We ran rev-vdW-DF2 with HSE06 band edges on As on Mg's site in MgZn7Se8 (F-43m) (an ordered alloy, with the pure elements as reservoirs) (remark: not checked against measurements) and found that its defect formation energy at mid-gap is 3.48 eV and its equilibrium charge state for a mid-gap Fermi level is 1 e.
When the gas-phase dissociative electron attachment e⁻ + Ge(hmds)2 → Ge(hmds)⁻ + hmds (hmds: bis(trimethylsilyl)amido) is calculated with r²SCAN-D4//ωB97X-D3(BJ) (remark: not checked against measurements), the 0 K thermochemical limit for the reaction is 2.36 eV.
We ran PBEsol on HSE06 geometries on F on O's site next to Zn on Al's site in alpha-Al2O3 (R-3c) (charge -1, spin 1/2, about C1 symmetry, nucleus: Al with 5 O at 1.83 to 2.00 Å, 3.27 Å from the atom with the most spin) (remark: this charge is never the stable one) and found that its atomic spin population (Voronoi partitioning) is 0.151 electrons.
We ran r²SCAN on HSE06 geometries on the Ca-Li pair (CaGa–LiGa) in GaN (charge -2, spin 1/2, about Cs symmetry, nucleus: N with 2 Ga at 1.90 Å, 1 Li at 2.07 Å and 1 Ca at 2.19 Å, with the most spin) and found that its ¹⁴N quadrupole coupling constant e²qQ/h is 4.46 MHz and its atomic spin population (Voronoi partitioning) is 0.773 electrons.
When a freestanding 0.44 nm (110) film of Ru2Al3 (I4/mmm) (number of atomic layers: 2, T: 300 K, transport axis: [1-10]) is calculated with RPBE on rescaled r²SCAN geometries (remark: not checked against measurements; functionals differ widely on its moments), the ballistic conductance per unit width for a Fermi level shift of -0.2 eV is 5.91 G₀/nm, the ballistic conductance per unit width for a Fermi level shift of -0.1 eV is 5.89 G₀/nm, the ballistic conductance per unit width for a Fermi level shift of +0.1 eV is 4.74 G₀/nm and the ballistic conductance per unit width for a Fermi level shift of +0.2 eV is 4.45 G₀/nm.
We ran hybrid DFT (HSE06) on Ge on La's site next to Si on La's site in hexagonal La2O3 (P-3m1) (charge -1, spin 1/2, about C1 symmetry, nucleus: O with 1 Ge at 1.91 Å and 3 La at 2.42 to 2.50 Å, 1.91 Å from the atom with the most spin) (remark: this charge is never the stable one) and found that its p-projected spin magnetization within the atom's PAW sphere is 0.032 electrons.
We ran HSE06 ΔSCF on r²SCAN+rVV10 geometries on a surface Si atom (bonded to H and 2 Si, and to C of the adsorbate; 1.4 Å below the adsorbate-free surface's top heavy atom) beside reacted COS (inserted into a surface Si-Si bond) on Si(100)-(2×1), with one OH and one H on each dimer, and every OH on the same side of the row (coverage 0.85 per nm²) (remark: its lab check passed, but had no case like this; the surface is metastable, as it has a lower form; other products may be lower) and found that its Si 2p3/2 core ionization energy (relative to the vacuum level of the surface with no adsorbate, calibrated using one experimental peak) is 104.24 eV and its Si 2p3/2 binding energy shift relative to the substrate peak is 0.56 eV.
When an O atom (bonded to 2 In and 1 Ga; 3.95 Å from the defect) at interstitial H (charge -1; as a hydroxyl; nearest metals In at 2.7 Å, Zn at 2.7 Å, Zn at 2.7 Å, Ga at 2.9 Å and Zn at 3.0 Å) in a-In–Ga–Zn–O with cation ratio In:Ga:Zn = 2:1:2 is calculated with LAK on r²SCAN geometries (remark: such values missed their lab check; a learned potential made the glass; metals trap two of the electrons, and in HSE06 such forms are almost never as stable as charge +1; includes a lasting rearrangement of the glass), the ¹⁷O quadrupole coupling C_Q (eQV_zz/h) is 3.59 MHz.
When Ga-site Os (OsGa) in monoclinic Ga2O3 (charge +2, spin 3/2, on the Ga site with 6 O at a mean 2.00 Å, about Cs symmetry, nucleus: Ga with 4 O at 1.82 to 1.92 Å, 3.39 Å from the atom with the most spin) is calculated with DD-PBE0 on HSE06 geometries (remark: the isotropic part lacks core polarization), the Fermi contact term for ⁶⁹Ga is 9.26 MHz and the anisotropic part (A∥ − a_iso)/2 of the ⁶⁹Ga hyperfine interaction is 1.27 MHz.
We ran PBEsol on r²SCAN geometries on Be_Ta in a-Cu50Ta50 (unweighted average over sites) (remark: not checked against measurements; a learned potential made the glass; only 2 sites gave a value) and found that its E_sub with μ_Be and μ_Ta set to the bulk elements is 0.54 eV.
We ran G0W0@ωB97X-D3(BJ)//ωB97X-D3(BJ) on gaseous SnH2(NMe3) (name: dihydrido(trimethylamine)tin) (remark: not checked against measurements) and found that its negative of the energy of occupied level 2 relative to vacuum, counted from the highest, degenerate levels grouped is 9.9 eV, its negative of the energy of occupied level 3 relative to vacuum, counted from the highest, degenerate levels grouped is 10.7 eV, its negative of the energy of occupied level 4 relative to vacuum, counted from the highest, degenerate levels grouped is 13.8 eV, its negative of the energy of occupied level 5 relative to vacuum, counted from the highest, degenerate levels grouped is 14.1 eV, its negative of the energy of occupied level 6 relative to vacuum, counted from the highest, degenerate levels grouped is 14.5 eV and its negative of the energy of occupied level 7 relative to vacuum, counted from the highest, degenerate levels grouped is 14.7 eV.
We ran rev-vdW-DF2 on Si3H8* on acac-precovered CoSi(100) (mixed Co–Si termination, 2.6 acac ligands/nm²) (1.56 nm² cell, acac: acetylacetonate) (remark: an adsorbate has partly split; it may split as it lands) and found that its nearest surface Co distance from adsorbate Si is 2.27 Å, its nearest surface Co distance from adsorbate H is 1.52 Å, its shortest silicon-silicon bond from adsorbate to surface is 2.40 Å, its longest Si-H bond length in the adsorbate is 1.91 Å and its r_max(Si–Si), adsorbate-internal bonds is 2.67 Å.
We ran r²SCAN+rVV10 on an isolated H adatom on clean m-ZrO2(-111) (remark: this method missed its lab check on barriers; it may desorb before it hops; the saddle lies beneath the surface; may depend on the cell and k-mesh) and found that its hopping diffusion barrier E_hop along the next-easiest direction after the easiest is 1.918 eV.
When the dissociation of adsorbed SiCH3 into adsorbed CH3 and Si on Co/Si-terminated CoSi2(110) is calculated with harmonic transition-state theory on rev-vdW-DF2 (remark: this method missed its lab check on barriers), the decadic logarithm of the forward rate coefficient in s⁻¹ at 200 °C is -3.4, the decadic logarithm of the forward rate coefficient in s⁻¹ at 300 °C is -0.6, the decadic logarithm of the forward rate coefficient in s⁻¹ at 400 °C is 1.4 and the common logarithm of the rate constant of the back reaction in s⁻¹ per site, at 300 °C and unit coverages is 5.8.
We ran DFT (r2SCAN) on gold on the boron sublattice at the As-core 90° Shockley partial dislocation in BAs (F-43m) (Burgers vector 1/6⟨112⟩, line along ⟨110⟩, glide plane (111), core structure: glide set, with the double-period reconstruction, one defect per 13.5 Å of line) and found that its dNN(Au), bulk, q = -1 is 2.35 Å, its Löwdin charge of Au in the bulk, charge state -1 is 0.70 e and its Hirshfeld moment on the Au atom in the bulk crystal (q = -1) is 0.22 μB.
When gaseous SiCl3(NEtMe) (name: trichloro(ethylmethylamino)silane) is calculated with binary-encounter-Bethe (BEB) theory on G0W0 levels//ωB97X-D3(BJ) (remark: not checked against measurements), the σ_ion (total, electron impact, 10 eV) is 0.0779 Å², the σ_ion (total, electron impact, 12 eV) is 0.386 Å², the σ_ion (total, electron impact, 15 eV) is 2.74 Å², the σ_ion (total, electron impact, 20 eV) is 8.29 Å², the σ_ion (total, electron impact, 30 eV) is 16.2 Å² and the σ_ion (total, electron impact, 50 eV) is 22.5 Å².